DFT results

According to LAK with a full core hole on r²SCAN geometries, an O atom (neighbours Ga at 1.86 Å (which has 5 O), Ga at 1.88 Å (4 O), Zn at 2.13 Å (5 O)) in amorphous mixed oxide of indium, gallium and zinc in the atomic proportions 2:2:1 (melt-quench model no. 2, without defects, 1 eV smearing, energy calibration from the experimental ZnO peak position) (remark: such values missed their lab check; a learned potential made the glass) has a photon energy at which the O K-edge absorption cross section first reaches 0.25 Mb of 532.02 eV, a centroid energy of the O K-edge absorption spectrum between 528 and 548 eV of 538.54 eV, a X-ray absorption peak energy E_p (O K edge, 1st of 4 peaks) of 533.8 eV, a hν at the 2nd of 4 O K-edge absorption maxima of 536.4 eV, a hν at O K-edge XAS peak 3 of 4 of 538.4 eV and a X-ray absorption peak energy E_p (O K edge, 4th of 4 peaks) of 545.8 eV.
According to r²SCAN with half a core hole, an O atom (neighbours Ga at 1.91 Å (which has 5 O), Zn at 1.94 Å (4 O), Zn at 2.07 Å (4 O), Zn at 2.22 Å (4 O); 3.93 Å from the defect) at an O vacancy (charge 0; the missing O was bonded to 3 In and 1 Ga; nearest metals Ga at 1.7 Å, In at 2.2 Å, In at 2.5 Å, In at 2.6 Å and Zn at 3.1 Å) in amorphous mixed oxide of indium, gallium and zinc in the atomic proportions 1:3:2 (1 eV line broadening, absolute energy scale set by the measured peak of ZnO) (remark: such values missed their lab check; a learned potential made the glass) has a photon energy at which the O K-edge absorption cross section first reaches 0.25 Mb of 532.41 eV, a centroid energy of the O K-edge absorption spectrum between 528 and 548 eV of 538.81 eV, a X-ray absorption peak energy E_p (O K edge, 1st of 3 peaks) of 535.3 eV, a hν at the 2nd of 3 O K-edge absorption maxima of 543.8 eV and a hν at O K-edge XAS peak 3 of 3 of 546.3 eV.
At the r²SCAN with half a core hole level, an O atom (neighbours Zn at 2.09 Å (which has 3 O), In at 2.10 Å (6 O), In at 2.25 Å (5 O), In at 2.33 Å (6 O); 2.57 Å from the defect) at an O vacancy (charge 0; the missing O was bonded to 1 In, 1 Ga and 2 Zn; nearest metals Zn at 1.5 Å, Ga at 2.0 Å, Zn at 2.3 Å, In at 2.9 Å and Ga at 3.3 Å) in amorphous InGaZnO4 (1 eV line broadening, absolute energy scale set by the measured peak of ZnO) (remark: such values missed their lab check; a learned potential made the glass) shows a photon energy at which the O K-edge absorption cross section first reaches 0.25 Mb of 531.18 eV, a centroid energy of the O K-edge absorption spectrum between 528 and 548 eV of 538.06 eV, a X-ray absorption peak energy E_p (O K edge, 1st of 3 peaks) of 532.9 eV, a hν at the 2nd of 3 O K-edge absorption maxima of 535.2 eV and a hν at O K-edge XAS peak 3 of 3 of 539.3 eV.
According to LAK with a full core hole on r²SCAN geometries, an O atom (neighbours Zn at 2.04 Å (which has 5 O), In at 2.08 Å (5 O), In at 2.09 Å (6 O)) in amorphous mixed oxide of indium, gallium and zinc in the atomic proportions 10:1:1 (quenched structure 3 without defects, reorganized into a lower-energy form, spectrum broadened by 1 eV, energy scale aligned using the measured ZnO peak) (remark: such values missed their lab check; a learned potential made the glass) has a photon energy at which the O K-edge absorption cross section first reaches 0.25 Mb of 530.89 eV, a centroid energy of the O K-edge absorption spectrum between 528 and 548 eV of 538.24 eV, a X-ray absorption peak energy E_p (O K edge, 1st of 3 peaks) of 532.5 eV, a hν at the 2nd of 3 O K-edge absorption maxima of 534.2 eV and a hν at O K-edge XAS peak 3 of 3 of 536.2 eV.
According to r²SCAN with half a core hole, an O atom (neighbours Ga at 1.88 Å (which has 5 O), Ga at 1.91 Å (5 O), Ga at 1.99 Å (5 O)) in amorphous Ga2O3 (defect-free, quenched sample 1, 1 eV broadening, energy scale calibrated to ZnO's measured peak) (remark: such values missed their lab check; a learned potential made the glass) has a photon energy at which the O K-edge absorption cross section first reaches 0.25 Mb of 532.61 eV, a centroid energy of the O K-edge absorption spectrum between 528 and 548 eV of 539.67 eV, a X-ray absorption peak energy E_p (O K edge, 1st of 3 peaks) of 534.3 eV, a hν at the 2nd of 3 O K-edge absorption maxima of 537.1 eV and a hν at O K-edge XAS peak 3 of 3 of 541.0 eV.
According to LAK with a full core hole on r²SCAN geometries, an O atom (neighbours Ga at 2.02 Å (which has 6 O), In at 2.17 Å (6 O), In at 2.19 Å (6 O), In at 2.22 Å (6 O)) in amorphous mixed oxide of indium, gallium and zinc in the atomic proportions 3:1:2 (melt-quench model no. 3, without defects, 1 eV smearing, energy calibration from the experimental ZnO peak position) (remark: such values missed their lab check; a learned potential made the glass) has a photon energy at which the O K-edge absorption cross section first reaches 0.25 Mb of 531.97 eV, a centroid energy of the O K-edge absorption spectrum between 528 and 548 eV of 538.24 eV, a X-ray absorption peak energy E_p (O K edge, 1st of 2 peaks) of 534.3 eV and a hν at the 2nd of 2 O K-edge absorption maxima of 538.4 eV.
According to LAK with a full core hole on r²SCAN geometries, an O atom (neighbours In at 2.01 Å (which has 5 O), Zn at 2.08 Å (4 O), In at 2.12 Å (6 O), In at 2.38 Å (6 O)) in amorphous In-Zn oxide (In:Zn = 1:1) (defect-free, quenched sample 2, 1 eV broadening, energy scale calibrated to ZnO's measured peak) (remark: such values missed their lab check; a learned potential made the glass) has a photon energy at which the O K-edge absorption cross section first reaches 0.25 Mb of 531.02 eV, a centroid energy of the O K-edge absorption spectrum between 528 and 548 eV of 538.41 eV, a X-ray absorption peak energy E_p (O K edge, 1st of 3 peaks) of 533.2 eV, a hν at the 2nd of 3 O K-edge absorption maxima of 538.3 eV and a hν at O K-edge XAS peak 3 of 3 of 544.2 eV.
According to LAK with a full core hole on r²SCAN geometries, an O atom (neighbours Zn at 1.89 Å (which has 3 O), Zn at 1.97 Å (4 O), Zn at 2.04 Å (4 O), Zn at 2.12 Å (4 O); 3.14 Å from the defect) at an O vacancy (charge +2; the missing O was bonded to 1 In and 3 Zn; nearest metals Zn at 2.2 Å, Zn at 2.6 Å, In at 2.7 Å, Zn at 2.7 Å and Zn at 3.3 Å) in amorphous mixed oxide of indium, gallium and zinc in the atomic proportions 3:1:1 (1 eV line broadening, absolute energy scale set by the measured peak of ZnO) (remark: such values missed their lab check; a learned potential made the glass) has a photon energy at which the O K-edge absorption cross section first reaches 0.25 Mb of 531.97 eV, a centroid energy of the O K-edge absorption spectrum between 528 and 548 eV of 538.33 eV and a photon energy at the only peak of the oxygen K-edge X-ray absorption spectrum of 535.1 eV.